First-principles data

Q: What does PET-OMat-S (machine-learned potential) give for Mg5Se4Te2Zn in No. 156?
A: The volume is 29 Å³/atom.

Task: estimate the RPA@r2SCAN result for AlGaP2 in No. 186.
Answer: formation energy -0.4 eV/atom

Task: estimate the PET-OMat-S (machine-learned potential) result for Ru3Ta in No. 221 (same cell size and shape as VRu3).
Answer: bulk modulus 370 GPa

Q: What does r2SCAN give for Ag2Co2CuRu in No. 12?
A: The density of states within about 0.4 eV of the Fermi level is 0.599 states/eV per atom, the spin polarisation near the Fermi level is -45.48 % and the largest spin moment on one atom is 2.082 μB.